Calculated properties

| Formula | Case | Theory | Remark | Isotropic ¹¹⁵In HFCC [MHz] | ¹¹⁵In hyperfine interaction along the principal axis of weakest coupling [MHz] | ¹¹⁵In hyperfine interaction along the principal axis of second-strongest coupling [MHz] | ¹¹⁵In HFCC (largest-magnitude principal component) [MHz] |
|---|---|---|---|---|---|---|---|
| a-InGaZnO4 at a low density of 5.53 g/cm³ | In atom (neighbours O at 2.11, 2.14, 2.16, 2.26, 2.27 and 2.35 Å; nearest metal Zn at 3.00 Å; 5.82 Å from the defect) at an O vacancy holding one H (charge 0; as H on metal; the missing O was bonded to 1 Ga and 2 Zn; nearest metals Zn at 1.6 Å, Zn at 1.8 Å, Ga at 2.2 Å, Zn at 3.3 Å and Ga at 3.3 Å) | HSE06 on r2SCAN geometries | not checked against measurements; a learned potential made the glass; this method's Ga and In couplings were 30 to 70% too small in two measured radicals; the isotropic part lacks core polarization; this form is never the stable one in HSE06 | 40.4 | 38.7 | 38.8 | 43.8 |